First-principles data

According to HSEsol, the (010) surface of La2ScTiO6 (space group P21/c) (8.5 Å film) has a magnetic moment per atom of 0.10 μB per atom.
According to PBEsol, tetragonal Mn5Fe2Ni3 (1 0 1) (space group P4/mmm, #123) (11.2 Å film) has a magnetic moment per atom of 2.03 μB per atom.
According to HSEsol, tetragonal BaMn2Ge2 (space group I4/mmm, #139) has a magnetic moment per atom of 1.55 μB per atom.
At the HSE06 level, tetragonal Fe5Ir (space group P4/mmm, #123) shows a magnetic moment per atom of 2.60 μB per atom.
At the r2SCAN+rVV10 level, rhombohedral Ru2CoNi2Al3 (11-20) (space group R3m, #160) (6.1 Å film) shows a magnetic moment per atom of 0.44 μB per atom.
At the PBEsol level, tetragonal Fe2CoPt (1 0 0) (space group I-4m2, #119) (3.6 Å film) shows a magnetic moment per atom of 2.04 μB per atom.
According to r²SCAN, Fe4Ir (space group I4/m) has a magnetic moment per atom of 2.34 μB per atom.
According to r²SCAN, tetragonal Tl2MnSnTe4 (1 0 0) (space group I-42m, #121) (8.4 Å film) (remark: not the ground state) has a magnetic moment per atom of 0.62 μB per atom.
At the HSE06 level, Mn3Pt2Ni5 (space group Pmmm) shows a magnetic moment per atom of 1.74 μB per atom.
According to AM05, orthorhombic SrMn2Si2 (space group Fmmm, #69) has a magnetic moment per atom of 0.74 μB per atom.
According to PBEsol, orthorhombic MnAl2 (space group Fddd, #70) has a magnetic moment per atom of 0.33 μB per atom.
At the r2SCAN+rVV10 level, rhombohedral MgY2CoO6 (11-20) (space group R-3, #148) (5.4 Å film) shows a magnetic moment per atom of 0.30 μB per atom.
According to r²SCAN, tetragonal Pt4Ni3Ga (1 0 0) (space group I4/mmm, #139) (5.8 Å film) has a magnetic moment per atom of 0.47 μB per atom.
At the r²SCAN level, monoclinic Mn2Zn5 (1 1 0) (space group C2/c, #15) (8.6 Å film) (remark: not the ground state) shows a magnetic moment per atom of 1.12 μB per atom.
According to PBEsol, tetragonal NbMn4P2 (1 0 0) (space group P42/mnm, #136) (10.0 Å film) (remark: doubtful) has a magnetic moment per atom of 0.42 μB per atom.
At the HSE06 level, tetragonal SmSF (1 0 0) (space group P4/nmm, #129) (3.9 Å film) shows a magnetic moment per atom of 1.67 μB per atom.
According to PBEsol, tetragonal Co3Si (1 0 1) (space group I4/mcm, #140) (4.0 Å film) has a magnetic moment per atom of 0.98 μB per atom.
According to r²SCAN, the (001) surface of Cr2AgS4 (space group C2/m) (10.5 Å film) has a magnetic moment per atom of 0.71 μB per atom.
At the SOGGA level, orthorhombic Sc5TiIn6 (0 0 1) (space group Immm, #71) (13.3 Å film) shows a magnetic moment per atom of 0.19 μB per atom.
According to r²SCAN, tetragonal MoNi8 (1 0 0) (space group I4/mmm, #139) (7.4 Å film) has a magnetic moment per atom of 0.31 μB per atom.
At the SCAN+rVV10 level, a (001)-cut slab of NiGaO3 (about 9 Å thick ({0001} on the underlying hexagonal axes), with Sc for the outermost Ga) shows a magnetic moment per atom of 0.20 μB per atom.
According to PBEsol+SOC, tetragonal FeRh2Ge (1 0 0) (space group I4/mmm, #139) (4.0 Å film) has a magnetic moment per atom of 0.97 μB per atom.
At the PBEsol level, L21 GdAu2In (1 1 0) (9.8 Å film) shows a magnetic moment per atom of 1.77 μB per atom.
At the HSE12 level, a (100)-cut slab of Co2PtNi3Al6 (about 12 Å thick ({102} on the underlying tetragonal axes)) shows a magnetic moment per atom of 0.29 μB per atom.
According to r²SCAN, tetragonal MnCoRh2Al4 (space group I4mm, #107) (remark: doubtful) has a magnetic moment per atom of 0.28 μB per atom.
According to HSE06, cubic Rb2ReCl6 (1 1 1) (space group Fm-3m, #225) (23.0 Å film) (remark: not the ground state) has a magnetic moment per atom of 0.33 μB per atom.
At the HISS level, Sc5MnCu4 (space group P4/mmm) shows a magnetic moment per atom of 0.34 μB per atom.
According to BEEF-vdW, the (101) surface of Fe2CoB2 (space group P4/mbm) (6.3 Å film) has a magnetic moment per atom of 0.91 μB per atom.
At the HSE12s level, the (10-10) surface of Y2Co3Ge (space group P63/mmc) (4.5 Å film) shows a magnetic moment per atom of 0.76 μB per atom.
According to PBEsol, tetragonal CoPd2Al3 (space group P4/mmm, #123) has a magnetic moment per atom of 0.06 μB per atom.
At the PBEsol level, rhombohedral PdNiF2 (11-20) (space group R-3m, #166) (8.6 Å film) shows a magnetic moment per atom of 0.46 μB per atom.
At the r2SCAN-L level, trigonal YFe2O6 (space group P-31m, #162) shows a magnetic moment per atom of 0.56 μB per atom.